DFT results

electron-induced dipolar dissociation of gaseous SnH(NH2)2 into SnH(NH2)⁺ and NH2⁻; CCSD(T)//ωB97X-D3(BJ) (remark: not checked against measurements); thermochemical onset at 0 K: 9.37 eV
gas-phase dissociative electron attachment e⁻ + SiH(OEt)3 → SiH(OEt)2⁻ + OEt; ωB97M-V//ωB97X-D3(BJ) (remark: not checked against measurements; a structure keeps a stray imaginary mode); thermochemical onset at 0 K: 3.81 eV
CH4 on clean hexagonal La2O3(0001), 0.83 intact molecules per nm²; rev-vdW-DF2//r2SCAN+rVV10; E_ads (negative for stable adsorption): -0.16 eV
clean CoSi2(111) with the surface stacking sequence Si/Co/Si, surface Co atom (bonded to 7 Si, and to Al of the adsorbate; 0.6 Å below the adsorbate-free surface's top heavy atom; one of 3 alike) beside reacted AlMe3 (split into CH3Al (on Co and Si) and 2 × CH3 (on Si)), at a coverage of 0.91/nm²; RPBE ΔSCF on r2SCAN+rVV10 geometries (remark: its lab check passed, but had no case like this; its calibration, in a metal, may not carry over; other products may be lower); Co 2p3/2 binding energy (referenced to the Fermi level, calibrated to one measured line): 778.28 eV
Os (P63/mmc), H trapped at a vacancy, H next to 3 Os, including the vacancy's formation, H taken from H2 gas; r2SCAN (remark: not checked against measurements); dissolution energy neglecting zero-point vibrations: 3.31 eV; ZPE-corrected solution energy: 3.35 eV
orthorhombic HfO2 (Pca21), C(O)–V(O) center, most favourable atomic arrangement for each defect charge; DD-r2SCAN (remark: not checked against measurements); charge-state -2 relaxation volume, Fermi level pinned to the valence band edge: 6.2 Å^3; defect relaxation volume in charge state -2 at EF = E_CBM: 2.5 Å^3; strain derivative of the defect formation energy, dE_f/dε, for biaxial tension in the (001) plane, q = -2, EF at the VBM: -152 meV/%; ∂E_form/∂ε for [100] uniaxial loading with free lateral relaxation, tensile strain positive, charge -2, Fermi energy at the VBM: 0 meV/%
polar orthorhombic (Pca21) ZrO2 with Sc on 6.25% of the cation sites and compensating vacancies on 1.56% of the O sites, clamped to the polar phase's (001) plane at +2% biaxial strain, in its own lowest orientation, one quasi-random Zr30Sc2O63 cell; LDA (remark: not checked against measurements); shortest axis of the pseudocubic unit cell: 4.949 Å; intermediate pseudocubic lattice parameter: 5.115 Å; largest pseudocubic lattice parameter: 5.305 Å
Sc2RuIn (P4/mmm), r2SCAN structure; LAK; product of bulk resistivity and electron mean free path for current along a, with constant mean free path: 24.1 ×10⁻¹⁶ Ω m²; ρ₀λ product along c (constant mean free path approximation): 12.9 ×10⁻¹⁶ Ω m²; product of bulk resistivity and electron mean free path ρ0λ (constant λ, conductivity averaged over directions): 18.7 ×10⁻¹⁶ Ω m²
amorphous SiO2 surface with 4.1 OH nm⁻², etch step (*O)3Si(OH) + HF(g) + H2O(g) → (*O)3SiF + H2O(g) + H2O(g) (HF replacing OH, with H2O as the proton's relay), at one SiO₄ unit with initial-state Si–O distances of 1.60, 1.63, 1.64 and 1.64 Å, lateral cell area 1.45 nm²; transition-state theory on RPBE//r2SCAN+rVV10 (remark: r2SCAN+rVV10 missed its lab check on barriers; one patch of a glass that a learned potential made; one site of one small amorphous model; the products lie above the transition state; the surface is metastable, as it has a lower form); log10 of the first-order rate constant in s⁻¹ for reaction of the adsorbed reactant at 25 °C: -5.1; log10 of the first-order rate constant in s⁻¹ for reaction of the adsorbed reactant at 250 °C: 2.3; log10 of the first-order rate constant in s⁻¹ for reaction of the adsorbed reactant at 600 °C: 6.2
ZrO2 with the monoclinic P21/c structure, Lu acceptors on 12.5% of the cation sublattice, O-site vacancies (3.12%) providing charge compensation, σ = 0, single SQS configuration, Zr28Lu4O62; r2SCAN+rVV10; Born effective charge Z* of Lu (average): 3.79 e; Born effective charge Z* of Zr (average): 5.22 e; Born effective charge Z* of O (average): -2.60 e
amorphous In-Zn mixed oxide with a molar In-to-Zn ratio of 1:3, Zn atom (bonded to 4 O; 3.18 Å from the defect) at interstitial H (charge -1; as a hydroxyl; nearest metals Zn at 2.2 Å, Zn at 2.4 Å, Zn at 2.4 Å, Zn at 2.4 Å and Zn at 2.4 Å); r2SCAN (remark: not checked against measurements; a learned potential made the glass; it may ionize in a larger cell; metals trap two of the electrons, and in HSE06 such forms are almost never as stable as charge +1; without the cell's charged background, about 0.2 eV higher per unit of positive charge; with the core hole its sign may differ); initial-state chemical shift of the Zn 1s binding energy from its mean in the defect-free film: 0.18 eV; initial-state Zn 1s core-level binding energy shift relative to the same atom in the defect-free structure: 0.22 eV
oxidation of the Ge–Si bond in the SiGe cluster model Ge(SiH3)(OH)2-SiH3 by H2O2 in aqueous solution, 1 M etchant, +4 explicit H2O, multi-step oxidation; LC-ωPBE-D3(BJ)/SMD//B3LYP-D4 (remark: this method missed its lab check; the change with temperature is unreliable; ωB97M-V's barriers for Ge and SiGe are far above those from measured etch rates); log₁₀(k_TST/s⁻¹) per bond (80 °C, [etchant] = 1 M): -6.9
amorphous indium gallium zinc oxide with an atomic ratio of In:Ga:Zn = 1:2:1, Ga atom (bonded to 5 O; to 4 O without the defect; 4.00 Å from the defect) at an O vacancy holding one H (charge -1; as H on metal; the missing O was bonded to 2 In and 1 Ga; nearest metals Ga at 1.6 Å, In at 1.9 Å, In at 2.3 Å, In at 3.2 Å and Zn at 3.3 Å); HSE06 on r2SCAN geometries (remark: such values missed their lab check; a learned potential made the glass; metals trap two of the electrons, and in HSE06 such forms are almost never as stable as charge +1); gallium-71 quadrupolar coupling C_Q: -10.4 MHz
O vacancy close to the Si(001)/SiO2 interface, 0.0 Å into the Si from interface 1, total charge 0, reaction: Si-Si + HF → Si-F + H-Si; r2SCAN (remark: one path at one site in one model; an end point may not be fully relaxed; more than one step, with one saddle converged; the path dips below its end; not checked against measurements); reverse activation energy: 1.60 eV
hydrolytic Si–O cleavage facilitated by aqueous ethylenediamine in a Si(OSiH3)(OH)2-OSiH3 cluster representing SiO2, with 3 extra explicit water molecules and 1 M etchant, via an associative route; ωB97M-V/C-PCM//B3LYP-D4 (remark: this method missed its lab check); Δ‡G at 25 °C (greatest increase from the reactants or any preceding local minimum): 54.0 kJ/mol; log₁₀(k_TST/s⁻¹) per bond (25 °C, [etchant] = 1 M): 3.3
CH3C(C)CH* → CH3CC* + CH* on Al/Ni-terminated NiAl(110); optB88-vdW//rev-vdW-DF2 (remark: the same calculation in rev-vdW-DF2 missed its lab check); activation energy (Ea) relative to the adsorbed reactant state: 1.17 eV
low-density a-InGaZnO4 (ρ = 4.75 g/cm³), O atom (bonded to 1 In, 1 Ga and 1 Zn at 1.83 to 2.12 Å), pristine structure from quench run 8; r2SCAN with semicore states (remark: such values missed their lab check; a learned potential made the glass); C_Q(¹⁷O): 5.13 MHz
otherwise H-covered Si0.5Ge0.5(001)-2×1, strained to the lattice of Si (−2.0%), reaction Cl* + H* → HCl(g) (recombinative desorption) at neighbouring atoms of two dimers in one row (Si-Cl and Si-H), 2.36 nm² cell; transition-state theory on rev-vdW-DF2//r2SCAN+rVV10 (remark: r2SCAN+rVV10 missed its lab check on barriers; a lower path may exist; one random arrangement of the alloy; the products lie above the transition state; the saddle may be that of another motion); lg(k/s⁻¹) at 400 °C: -7.0; lg(k/s⁻¹) at 600 °C: -2.2; lg(k/s⁻¹) at 800 °C: 0.7; lg(k/s⁻¹) at 1000 °C: 2.8
adsorbed layer of OH on Si-terminated TaSi2(10-12), lateral cell area: 1.53 nm²; r2SCAN+rVV10//rev-vdW-DF2 (remark: not checked against measurements; the surface itself rearranges); adlayer formation energy per adsorbate at 3.9/nm², with gaseous H2O and H2 as reference states: -1.24 eV; adlayer formation energy per adsorbate at 5.9/nm², with gaseous H2O and H2 as reference states: -1.24 eV; adlayer formation energy per adsorbate at 7.9/nm², with gaseous H2O and H2 as reference states: -1.19 eV; adlayer formation energy per adsorbate at 9.8/nm², with gaseous H2O and H2 as reference states: -1.15 eV; adlayer formation energy per adsorbate at 11.8/nm², with gaseous H2O and H2 as reference states: -1.14 eV
Ru(0001)-(2×2) with 0.25 ML of O in hcp sites, S atom (bonded to H and C, and to Ru of the surface; donating an H bond to O) of intact adsorbed PhSH, at a coverage of 0.99/nm²; PBEsol ΔSCF on r2SCAN+rVV10 geometries (remark: not checked against measurements; at best metastable, as a reacted form is lower); core-level S 2p3/2 binding-energy shift (relative to S bonded to H and C in gaseous PhSH, after adding the adsorbate-free surface's work function): -0.62 eV
a-Al2O3 with a surface OH coverage of 7.2 per nm², dicarbonyl(methylcyclopentadienyl)(nitrosyl)molybdenum adsorbed on a full inhibitor layer of aniline (bound by aniline + OH* → C6H6N* + H2O; 4.5 per nm²), 10 Pa gas pressure, 1.11 nm² cell; transition-state theory on optB88-vdW//r2SCAN+rVV10 (remark: not checked against measurements; one patch of a glass that a learned potential made; the slab has a lower form; with estimated vibrations); base-10 logarithm of the equilibrium fractional coverage of the intact adsorbate at 250 °C, without reactions: -7.5
2H-MoS2, P(i); r2SCAN+rVV10; QTAIM charge of the P atom with the defect in the -1 charge state: 0.38 e
H-transfer step from adsorbed CH3CH(CH3)OH to the Ir(111) surface, CH3CH(CH3)OH* → CH3CH(CH2)OH* + H*; harmonic transition-state theory on optB88-vdW//rev-vdW-DF2 (remark: the same calculation in rev-vdW-DF2 missed its lab check on barriers); log10(k1/s⁻¹), forward step, T = 200 °C: 4.9; log10(k1/s⁻¹), forward step, T = 300 °C: 6.1; log10(k1/s⁻¹), forward step, T = 400 °C: 7.0; log10 of the reverse rate constant in s⁻¹ at 300 °C, per site at unit coverages: 5.1; log10 of the reactive sticking probability at 300 °C: -3.0
solution-phase reaction Si(OH)3(NHCH3) + H2O → CH3(NH2) + Si(OH)4 (solvent: water), non-ionized species at 1 mol·L⁻¹ in pure water, solvent not modeled explicitly; ωB97M-V/C-PCM//B3LYP-D4 (remark: checked against only a few measurements); ΔG at 25 °C: -50.9 kJ/mol
O-vacancy defect near the interface of an amorphous Al2O3 film on amorphous In3GaZn2O8, at a depth of 3.2 Å in amorphous Al2O3 from interface 1, 3-fold coordinated by Al; TASK (remark: one site in one model; one charge is only metastable; the same calculation in HSE06 missed its lab check); thermodynamic transition level ε(+1/0) relative to the valence band maximum of amorphous In3GaZn2O8: 2.15 eV
ScF3(100) (5-fold-coordinated site), reaction Sc* + 3 F* + 3 CH3OH(g) → Sc vacancy + Sc(OCH3)3(g) + 3 HF(g) at a top Sc atom (originally bonded to 5 F), A = 1.62 nm² per surface cell; rev-vdW-DF2//r2SCAN+rVV10 (remark: r2SCAN+rVV10 missed its lab check on which materials etch; the vacancy's form may be peculiar to r2SCAN+rVV10); overall reaction energy, normalised to the number of atoms removed: 6.58 eV
a-HfAl2O5, reaction Al-O + HF → Al-F + H-O of one molecule with one Al-O bond, attack on the Al of an AlO4 unit at one 1.8 Å bond chosen for a low saddle point, leaving O shared by 3 Al at 120° and 131° to that bond; PBE0-D3(BJ) on r2SCAN+rVV10 geometries (remark: a learned potential made the glass; the molecule falls apart with no barrier); calculated HOMO–LUMO gap of the product cell at Γ: 6.68 eV
Si(001)-(2×1) surface covered with adsorbed hydrogen, band of the scissor of GeH2 bonded to two Si (one mode per cell) at the reacting site before the step H* + H* → H2(g) (with one atom from each of two neighbouring top atoms that aren't dimerised (SiH-H and GeH-H); each site atom also has an outer H), A_cell = 2.4 nm²; rev-vdW-DF2; harmonic vibrational wavenumber ν̃: 814 cm⁻¹
bixbyite In2O3 (Ia-3), B(In), In site with C2 symmetry, neutral charge state, off-site B resembling an interstitial-vacancy pair, defect concentration 1×10²⁰ cm⁻³; PBEsol (partly with r2SCAN force constants) + T-matrix and Boltzmann transport (remark: the same calculation in r2SCAN missed its lab check); mean phonon-defect scattering rate τ⁻¹ at a frequency of 0.5 THz: 0.22 ns⁻¹; mean phonon-defect scattering rate τ⁻¹ at a frequency of 1 THz: 3.9 ns⁻¹; mean phonon-defect scattering rate τ⁻¹ at a frequency of 1.5 THz: 30 ns⁻¹; mean phonon-defect scattering rate τ⁻¹ at a frequency of 2 THz: 100 ns⁻¹; mean phonon-defect scattering rate τ⁻¹ at a frequency of 3 THz: 120 ns⁻¹; mean phonon-defect scattering rate τ⁻¹ at a frequency of 4 THz: 120 ns⁻¹
hexagonal NbB2 (P6/mmm), interstitial copper (Cu(i)) diffusion; PBEsol on r2SCAN geometries (remark: not checked against measurements); barrier to migration parallel to the (001) plane: 2.68 eV; migration barrier in all three dimensions: 2.78 eV; solution energy at the highest saddle point, relative to bulk Cu: 8.89 eV; energy of the true interstitial relative to the lowest-energy configuration, in which it occupies a host site: 2.53 eV; migration barrier for purely interstitial diffusion, without occupying a host lattice site: 0.16 eV
bilayer-stepped 4H-SiC(0001), otherwise H-saturated, reaction H(g) + CH3* → CH2* + H2(g) (abstraction by a radical) at a surface C atom at a step's edge, next to an H-covered C atom, in-plane cell area 2.62 nm²; transition-state theory on HSE06-D3(BJ)//r2SCAN+rVV10 (remark: r2SCAN+rVV10 missed its lab check on barriers); log10 of the reaction rate per free site in s⁻¹ from the gas at 1 Torr and 1100 °C: 4.5; log10 of the reaction rate per free site in s⁻¹ from the gas at 1 Torr and 1350 °C: 4.7; log10 of the reaction rate per free site in s⁻¹ from the gas at 1 Torr and 1600 °C: 4.8
Re_3 cluster supported on a WSe2 monolayer, unreacted with the surface; rev-vdW-DF2 (remark: the same calculation in r2SCAN+rVV10 missed its lab check; rests on an intact structure that is metastable against reacting with the surface; the flat form may be barely stable, or a saddle); energy of the heaped or upright form less the flat-lying form: -1.12 eV